Calculations on substitutional lead on the indium site in Pd3Cu3In2 in Pmmm, #47 (1 in 8) with r2SCAN meta-GGA yield a DOS near EF (about ±0.4 eV) of 0.327 states/eV per atom.

Calculations on Mo6MnTe6 in C2/m, #12 with HSE12 (remark: not the ground state) yield a max. atomic spin moment ms of 4.608 μ_B.

With optPBE-vdW, we obtain for MgTi4Rh5 in P4/mmm a DOS near EF (about ±0.2 eV) of 1.002 states/eV per atom.

With DFT-LDA, we obtain for the (100) surface of YTiGe in I4/mmm (8.0 Å film) (remark: doubtful: it includes the strain energy of another functional's geometry) a surface energy per unit area of 1.84 J m-2.